Calculated properties

| formula | symmetry | functional | result |
|---|---|---|---|
| Rb3AlAs2 | #72 | r2SCAN+rVV10 shifted to the HSE06 gap | refractive index at long wavelengths 2.51; electronic permittivity 6.29; refractive index at 589 nm 2.91; birefringence at long wavelengths 0.114; birefringence at 589 nm 0.174; onset of direct absorption at 1 per μm 1.53 eV |
| Sr2NiCuN | #123 | DFT-r2SCAN | unscreened plasma energy of free electrons 3.62 eV; least unscreened plasma energy over polarisations 2.76 eV; lowest plasmon 7.58 eV; sunlight absorbed by an opaque piece 51 %; daylight through a 10 nm film 39 %; width of hyperbolic range 0.00 eV |
| Rb2PtAs2 | #63 | DFT-r2SCAN | r2SCAN gap without the coupling 0.59 eV |
| CaLa3Ni14 | R3m | DFT-r2SCAN | plasma frequency 2.37 eV; rms Fermi velocity 2.08 ×10⁵ m/s; resistivity times mean free path 20.7 ×10⁻¹⁶ Ω m²; lowest plasma frequency 1.98 eV; highest plasma frequency 2.54 eV; resistivity times mean free path along best axis 18.1 ×10⁻¹⁶ Ω m² |